{"formula": "HgZnS2", "sg": "R3m, no. 160", "case": "point defect O_i^0, 28-atom cell", "xc": "r²SCAN", "max. displacement of host atoms [angstrom]": 0.587}
{"formula": "Hf3P2", "sg": "Pnma, no. 62", "case": "point defect O_i^0, 40-atom cell", "xc": "PBEsol", "max. displacement of host atoms [angstrom]": 0.146}
{"formula": "InGa4AlP6", "sg": "P1, no. 1", "case": "point defect In_i^0, 24-atom cell", "xc": "PBEsol", "max. displacement of host atoms [angstrom]": 2.461}
{"formula": "MgZnO2", "sg": "R3m, no. 160", "case": "point defect O_i^0, 28-atom cell", "xc": "r²SCAN", "max. displacement of host atoms [angstrom]": 0.783}
{"formula": "A15 Zr3Au", "sg": "Pm-3n, no. 223", "case": "point defect C_i^0, 32-atom cell", "xc": "PBE", "max. displacement of host atoms [angstrom]": 0.400}
{"formula": "delta′-NbN", "sg": "P63/mmc", "case": "neutral N interstitial, 36-atom cell", "xc": "PBEsol", "max. displacement of host atoms [angstrom]": 0.640}
{"formula": "HfZrCrN3", "sg": "P3m1", "case": "neutral N interstitial, 36-atom cell", "xc": "PBE", "max. displacement of host atoms [angstrom]": 0.731}
{"formula": "L12 Ni3Si", "case": "point defect B_i^0, 32-atom cell", "xc": "PBE", "max. displacement of host atoms [angstrom]": 0.102}